Compound; System; Theory; Remark; Result
bare (101) surface of anatase TiO₂; "C atom (bonded to 3 H and Al; C-Al 1.95 Å) of intact adsorbed AlMe2Cl, coverage 0.86 per nm²"; HSE06 ΔSCF on r2SCAN+rVV10 geometries; not checked against measurements; core-level C 1s binding-energy shift (relative to C bonded to 3 H and Al in gaseous AlMe2Cl) -1.60 eV
(101)-oriented α-cristobalite SiO₂ with 4.9 × 10¹⁴ surface Si-CH₃ groups/cm²; "C atom (in CHF2; bonded to H and 2 F, and to C of the surface) of reacted CF2 (turned into CHF2 (with H from the slab, on C)), coverage 0.61 per nm²"; r2SCAN ΔSCF on r2SCAN+rVV10 geometries; "not checked against measurements; other products may be lower"; "core-level C 1s binding-energy shift (relative to C bonded to 2 F in gaseous CF2) -3.61 eV; initial-state part of the C 1s shift (relative to C bonded to 2 F in gaseous CF2) -1.44 eV; final-state (screening) part of the C 1s shift (relative to C bonded to 2 F in gaseous CF2) -2.17 eV"